Calculations on the (001) surface of Bi2Te2O7 [C2/m] (ending in half a plane of O over Te) with DFT-r2SCAN yield a tensile surface stress τ averaged over in-plane directions of -0.4 N/m.
Calculations on the (101) facet of ZnAg₂ [No. 139] (Ag termination above Zn) with DFT-r2SCAN yield a tensile surface stress τ averaged over in-plane directions of 1.3 N/m.
With r2SCAN+rVV10, we obtain for the (010) surface of CsCuUSe3 [Cmcm] (ending in Cs over 2 Se) a tensile surface stress τ averaged over in-plane directions of 0.0 N/m.
Calculations on the (100) surface of V3S4 [C2/m] (ending in half a plane of V over S) with DFT-r2SCAN yield a tensile surface stress τ averaged over in-plane directions of -0.4 N/m.
With DFT-r2SCAN, we obtain for the (100) surface of SrBe13 [Fm-3c] (ending in half a plane of Sr over 2 Be) a tensile surface stress τ averaged over in-plane directions of 1.8 N/m.
With DFT-r2SCAN, we obtain for the (100) facet of Ir₂Tm [No. 227] (half a layer of Tm termination above 2 Ir) a tensile surface stress τ averaged over in-plane directions of 1.9 N/m.
With DFT-r2SCAN, we obtain for the (010) facet of Mn₂Sc [No. 63] (Mn termination above 2 Sc) a tensile surface stress τ averaged over in-plane directions of 0.5 N/m.
Calculations on the (001) facet of La₆N₃SeS₂ [No. 12] (half a layer of Se termination above La) with DFT-r2SCAN yield a tensile surface stress τ averaged over in-plane directions of 0.6 N/m.
Calculations on the (103) facet of IrBa₂O₄ [No. 142] (BaO₂ termination above Ir) with DFT-r2SCAN yield a tensile surface stress τ averaged over in-plane directions of -0.6 N/m.
Calculations on the (10-1) facet of potassium heptafluoroprotactinate(V) [No. 15] (F termination above K) with DFT-r2SCAN yield a tensile surface stress τ averaged over in-plane directions of 0.0 N/m.
Calculations on the (010) facet of Ti₃Y₂Si₄ [No. 14] (half a layer of Ti termination above Si) with DFT-r2SCAN yield a tensile surface stress τ averaged over in-plane directions of 0.5 N/m.
Calculations on the (101) surface of Pr2O2Te [I4/mmm] (ending in Pr over O) with DFT-r2SCAN (remark: 4f levels left out) yield a tensile surface stress τ averaged over in-plane directions of 0.4 N/m.
With DFT-r2SCAN, we obtain for the (001) surface of YCu2 [Imma] (ending in 2 Cu over Y) a tensile surface stress τ averaged over in-plane directions of 0.6 N/m.
With r2SCAN+rVV10, we obtain for the (11-24) surface of KZnSb [P63/mmc] (ending in KZnSb over KZnSb) a tensile surface stress τ averaged over in-plane directions of 0.1 N/m.
Calculations on the (10-11) surface of MgB [R-3m] (ending in Mg over B) with DFT-r2SCAN yield a tensile surface stress τ averaged over in-plane directions of 0.8 N/m.
Calculations on the (010) facet of CoNdC₂ [No. 9] (C termination above NdCoC) with DFT-r2SCAN yield a tensile surface stress τ averaged over in-plane directions of -0.2 N/m.